Calculated properties

Si9Ge3N16 (P1), neutral V_N defect (site 3 of 16), supercell of 28 atoms
functional: DFT (PBE)
cell spin magnetic moment: 1 μB
largest local spin magnetic moment μ_spin: 0.093 μB

Si3C (P3m1), neutral Si vacancy (site 1 of 9), 36-atom cell
functional: DFT (PBEsol)
electronic DOS in a window of about ±0.4 eV centered on the Fermi energy: 0.200 states/eV per atom

KNaH2 (P4/mmm), (110) surface, 10.3 Å film
functional: DFT-LDA
electron affinity (EA): 1.3 eV

TiGaSb(100) slab (Fdd2), 3.9 Å thick
functional: DFT (PBEsol)
average nearest-neighbour interatomic distance: 2.607 angstrom
geometric slab thickness excluding atomic radii: 3.312 angstrom
shortest interatomic contact: 2.486 angstrom

InAlGa2S6(010) slab (Cm), 5.5 Å thick
functional: DFT (PBEsol)
average nearest-neighbour interatomic distance: 2.271 angstrom
geometric slab thickness excluding atomic radii: 6.602 angstrom
shortest interatomic contact: 2.194 angstrom

FeCo2Ni4(11-20) slab (R-3m), 6.1 Å thick
functional: DFT (PBEsol)
surface formation energy: 2.7 J m-2

VCrAs2 (Pmc21), P_As defect (next to 2 As, 2 Cr and 4 V), x_P = 12.5%
functional: DFT (r2SCAN)
lattice parameter along the a axis: 3.295 angstrom
lattice parameter b: 6.133 angstrom
length of lattice vector c: 5.663 angstrom
average of the 8 shortest interatomic distances from the doping site: 2.529 angstrom
relative variation of the volume per atom: -1.477 %

TaNb3O10 (Pm)
functional: DFT (PBE)
remark: doubtful: it includes the strain energy of another functional's geometry
mixing energy relative to Ta2O5 and Nb2O5 in the Pmmn structure: 2.107 meV atom⁻¹

Fe2CoPd(110) slab (P4/mmm), 7.8 Å thick
functional: DFT (PBE)
magnetic moment per atom: 2.0 μB per atom

NbP (I41md), Ti substituting for Nb, 1 in 18
functional: PW91
remark: doubtful
calculated gap between the highest occupied and lowest unoccupied levels: 0.000 eV

AgBr (F-43m)
functional: DFT (r2SCAN)
lattice parameter along the a axis: 6.245 angstrom
D_calc: 5.120 g/cm3
average nearest-neighbour interatomic distance: 2.704 angstrom
mean interatomic distance between bromine and its 4 nearest neighbouring atoms: 2.704 angstrom
measured: AgBr (face centered cubic, Fm-3m): density 6.47 g/cm³

MgTaNbO6 (P-421m), (100) surface, 9.5 Å film
functional: DFT (PBEsol)
surface formation energy: 1.1 J m-2

AlBSb2(11-20) slab (R3m), 8.0 Å thick
functional: r2SCAN+rVV10
remark: doubtful: it includes the strain energy of another functional's geometry
surface formation energy: 0.7 J m-2

TaNbVN3 (P3m1), neutral Ta_V defect, supercell of 24 atoms
functional: DFT-LDA
mean radial shift ⟨Δr⟩ of the defect's first neighbours (negative if inward): 0.038 angstrom
largest displacement magnitude among host-lattice atoms: 0.042 angstrom

WMoO6 (Pmn21)
functional: rVV10
volume: 13 Å^3/atom

lonsdaleite Si(0001) slab, H-passivated thin film, t = 12.7 Å
functional: DFT (PBE)
distance between the slab's top and bottom atomic planes, not counting H: 10.29 angstrom
smallest separation between two non-hydrogen atoms: 2.355 angstrom

TaSi2, (001)-oriented film, ca. 8 Å thick, outermost silicon exchanged for aluminum
functional: DFT (PBE)
vacuum work function: 3.1 eV

InGa3Al4N8 (Pm), neutral Ga-on-Al antisite (site 1 of 4), 32-atom cell
functional: DFT (PBEsol)
mean radial shift ⟨Δr⟩ of the defect's first neighbours (negative if inward): 0.042 angstrom
largest displacement magnitude among host-lattice atoms: 0.048 angstrom

Sn2S2SeTe (P1), neutral Se_Sn defect (site 3 of 4), vs. pure elements, 24 atoms/cell
functional: rVV10
formation energy E_f: 1.4 eV

LiF2H (R-3m), neutral V_F defect, 32-atom supercell, -2% in-plane biaxial strain, (0001)-oriented in the ordered crystal's frame
functional: PBE0@PBE
remark: doubtful
calculated largest energy gap near the Fermi level: 4.897 eV

MnZnS2, (110)-oriented film, t_film ≈ 7 Å, surface ∥ parent {100}_cubic, outermost Mn → Sn
functional: DFT-LDA
average nearest-neighbour interatomic distance: 2.471 angstrom
thickness between the outermost atoms: 7.148 angstrom
minimum distance d_min from a substitution site to any atom in the rest of the slab: 2.682 angstrom

AuCd-type MoIr(001) slab, 9.7 Å thick
functional: DFT (PBEsol)
remark: doubtful: it includes the strain energy of another functional's geometry
surface formation energy: 2.9 J m-2

Cd4SSe2Te (P3m1), neutral S vacancy, 32-atom cell, from the pure elements
functional: r2SCAN+D3(BJ)
remark: doubtful: it includes the strain energy of another functional's geometry
formation energy E_f: 3.2 eV

Pb4SnSe2Te3 (Cm), neutral He_i defect, vs. pure elements, 30 atoms/cell
functional: DFT (r2SCAN)
formation energy E_f: 0.8 eV